## Mo (Im-3m), F-S pair (F off-centre on a vacant Mo site and S on Mo's site), 108-site supercell, 5.00 Å apart, on lattice sites 4.46 Å apart, sharing no host neighbours, F beside 5 Mo
r2SCAN results
d_min(S-Mo): 2.53 Å
S off-site displacement: 0.33 Å

## TiB2 (P6/mmm), AlB2-type structure, in tension along [0001], other stresses relaxed
RPBE results
true tensile stress at 15% strain: 43.9 GPa
true tensile stress at 17.5% strain: 47.9 GPa
true tensile stress at 20% strain: 51.0 GPa
true tensile stress at 22.5% strain: 53.6 GPa
true tensile stress at 25% strain: 55.6 GPa

## Pca2₁ HfO2 with 6.25% La on cation sites, compensated by vacancies on 1.56% of O sites, clamped to the polar phase's (111) plane at +3% biaxial strain, in its own lowest orientation, one quasi-random Hf30La2O63 cell
r²SCAN+rVV10 results
mean q_B(La): 2.15 e
mean q_B(Hf): 2.73 e
mean q_B(O): -1.37 e

## amorphous 3:1:2 indium-gallium-zinc oxide, O atom (bonded to 1 In and 2 Ga; 3.93 Å from the defect) at an O vacancy holding one H (charge -1; as H on metal; the missing O was bonded to 3 In; nearest metals In at 1.9 Å, In at 2.2 Å, In at 2.2 Å, Zn at 3.5 Å and Zn at 3.5 Å)
r2SCAN results
remark: such values missed their lab check; a learned potential made the glass; it may ionize in a larger cell; metals trap two of the electrons, and in HSE06 such forms are almost never as stable as charge +1; includes a lasting rearrangement of the glass
¹⁷O quadrupolar coupling constant C_Q: 4.66 MHz
quadrupolar asymmetry parameter η_Q: 0.66

## a single Co adatom on Ru(0001) with Cr in a quarter of its top layer
transition-state theory on RPBE with PBEsol's prefactor results
remark: not checked against measurements; a lower route may have been missed; the added element's arrangement is assumed
hopping rate per path in the easiest direction at 25 °C: 1.5e+06 s⁻¹
hopping rate per path in the easiest direction at 100 °C: 2.8e+07 s⁻¹
hopping rate per path in the easiest direction at 250 °C: 7.5e+08 s⁻¹
hopping rate per path in the easiest direction at 400 °C: 4.7e+09 s⁻¹

## α-cristobalite SiO2(101) with 4.9 single silanols per nm², band of the bend of OH bonded to Si (one mode per cell) at the reacting site before the step Hf-O-H* + GaMe3 → Hf-O-GaMe2* + CH4 (earlier: HfCl4 binds at O-H and loses Cl as HCl, then H2O replaces the grafted group's Cl with OH, releasing HCl (three times)), 1.6 nm² cell
PBEsol results
remark: such values missed their lab check in r2SCAN+rVV10
harmonic frequency: 1106 1/cm

## amorphous In-Ga oxide (In:Ga = 1:1), O atom (bonded to 2 In and 1 Ga; 3.03 Å from the defect) at interstitial H (charge -1; as H on metal; nearest metals In at 1.8 Å, In at 2.1 Å, In at 3.1 Å, Ga at 3.3 Å and Ga at 3.3 Å)
HSE06 on r²SCAN geometries results
remark: such values missed their lab check; a learned potential made the glass; usually not the lowest form at this charge; includes a lasting rearrangement of the glass
¹⁷O quadrupolar coupling constant C_Q: 5.18 MHz

## an O vacancy with added N near the interface of amorphous HfO2 on amorphous SiO2, 2.7 Å into the amorphous HfO2 from interface 1
HISS results
remark: one site in one model; the same calculation in HSE06 missed its lab check
defect level (+1/-1) above E_V of a-HfO2: 2.78 eV

## TaP (I41md), free-standing 1.14 nm thick (001) film, 8 atomic layers, unlike faces with the top one Ta-terminated, with 9 F atoms/nm² adsorbed in an ordered layer on the top face, 300 K, current along the less conductive in-plane <100> axis
r2SCAN results
remark: not checked against measurements; for the clean film: magnetic here, unlike the bulk, perhaps spuriously; for the clean film: functionals differ widely on its moments
ballistic conductance normalised by that of the bare film for the same transport direction: 0.809

## an O vacancy near the interface of amorphous ZrO2 on amorphous SiO2, 5.7 Å into the amorphous ZrO2 from interface 2, at a site bonded to 3 Zr
HSE06 results
remark: one site in one model
M_tot (spin) for charge state -1: 1 μB
shortest Zr···Zr separation across the vacancy, charge state -1: 3.11 Å
highest Hirshfeld atomic spin density, on Zr, q = -1: 0.37 μB

## gas-phase ion-pair formation e⁻ + VCpF → VF⁺ + Cp⁻ + e⁻
ωB97M-V//ωB97X-D3(BJ) results
remark: not checked against measurements
thermochemical onset at 0 K: 10.09 eV

## Zn2SnO4 (P4122) doped with W on 6.25% of the Sn sites (7.7×10²⁰ cm⁻³), periodic array of neutral dopants, at the undoped r2SCAN lattice, no spin-orbit coupling
r2SCAN results
remark: not checked against measurements; one dopant per cell can't show mixed charge states; dopant states pin the Fermi level, so the carrier count is an estimate
free-electron density normalized to the dopant density (n/N_dop): 0.90

## ZnO (space group P6_3mc) doped with 5.9×10²⁰ cm⁻³ of Nb replacing 1.39% of the Zn atoms, periodic array of neutral dopants, at the undoped r2SCAN lattice, site symmetry m, no spin-orbit coupling
r2SCAN results
remark: not checked against measurements; another form is close in energy, and other methods may prefer it
band velocity at E_F normalised to the undoped value after correction for band folding by the dopant array: 0.99
Fermi-surface spectral weight of the unfolded band: 97 %
Nb contribution to the band at the Fermi level: 0.8 %
fraction of the band on the replaced host atom prior to doping, at the Fermi surface: 0.6 %

## monoclinic ZrO2(010) between TiN(001) electrodes with 5.5 more O per nm², N atom (bonded to 5 Ti at 1.97 to 2.37 Å; 3.1 Å from the defect's centre; in the electrode's outer plane) at O on N's site (in the electrode's outer plane) in a stack
r²SCAN ΔSCF results
remark: atoms' shifts narrowly missed their lab check; one small model of the interface
N 1s BE shift vs. the same atom without the defect: 0.08 eV

## amorphous In2O3 (a-In2O3), O atom (bonded to 4 In; 3.70 Å from the defect) at interstitial H (charge -1; as a hydroxyl; nearest metals In at 2.5 Å, In at 2.6 Å, In at 2.6 Å, In at 2.7 Å and In at 3.0 Å)
r2SCAN results
remark: such values missed their lab check; a learned potential made the glass; it may ionize in a larger cell; metals trap two of the electrons, and in HSE06 such forms are almost never as stable as charge +1; includes a lasting rearrangement of the glass
¹⁷O quadrupolar coupling constant C_Q: 2.93 MHz
quadrupolar asymmetry parameter η_Q: 0.12

## 4H polytype SiC(11-20), adsorbed S coverage 14.9 nm⁻² on the initially clean surface, removal of one surface atom as SiS(g), 1.07 nm² cell
rev-vdW-DF2//r²SCAN+rVV10 results
remark: not checked against measurements; a rebuilt layer, which a real surface needn't reach; an upper bound
energy cost of removal at the easiest site found, with any ligands abstracted from the surface: 4.24 eV